1. 2H-MoTe2 [P6_3/mmc], Au_Mo center: HSE (remark: this charge state isn't settled) distance between Au and its nearest neighbor Te in the +1 charge state 2.65 Å, off-center distance of the Au dopant, charge state +1 0.66 Å, distance between Au and its nearest neighbor Te in the 0 charge state 2.64 Å, off-center distance of the Au dopant, charge state 0 0.69 Å, distance between Au and its nearest neighbor Te in the -1 charge state 2.64 Å, off-center distance of the Au dopant, charge state -1 0.74 Å